Simulation summary

BiSnBS₄ in P2₁, #4 | r2SCAN with spin–orbit coupling | intrinsic carrier density at 900 K: 3.8e+16 per cm³
Ba₂Sr₂As₂O in I4/mmm, #139, temperature: 300 K | r2SCAN+rVV10 | cutoff frequency for 50% of the phonon heat transport: 36 cm⁻¹ | cutoff frequency for 90% of the phonon heat transport: 184 cm⁻¹
MgCo₂V₂O₈ in C2/m, #12, temperature: 300 K | r2SCAN+U | phonon thermal conductivity in the a direction inside one 100 nm grain: 4.8 W/m-K | phonon thermal conductivity in the b direction inside one 100 nm grain: 4.6 W/m-K | κ_L ∥ c (within one 100 nm grain): 5.2 W/m-K
α-HoSF, hole carriers | DFT-HSE06 | Seebeck coefficient S at T = 300 K and doping concentration 1e+18 cm⁻³: 570 uV/K | Seebeck coefficient S at T = 300 K and doping concentration 1e+19 cm⁻³: 373 uV/K | Seebeck coefficient S at T = 300 K and doping concentration 1e+20 cm⁻³: 185 uV/K | Seebeck coefficient S at T = 300 K and doping concentration 1e+21 cm⁻³: 38 uV/K